Calculated properties

| Crystal | Case | Method | Bader charge on the reacting O atom in the transition state [e] | Bader charge on the reacting H atom in the transition state [e] | Bader charge on the reacting Hf atom in the transition state [e] | Bader charge on the reacting Cl atom in the transition state [e] |
|---|---|---|---|---|---|---|
| α-cristobalite SiO2(101) with 4.9 single silanols per nm² | reaction Zn-O-H* + HfCl4 → Zn-O-HfCl3* + HCl (next cycle's ligand exchange; following O-H* + ZnMe2 → O-ZnMe* + CH4 and then O-ZnMe* + H2O → O-Zn(OH)* + CH4; the grafted Zn is bonded to one O and one OH of the surface), 1.63 nm² cell | r2SCAN+rVV10 | -1.23 | 0.52 | 2.46 | -0.62 |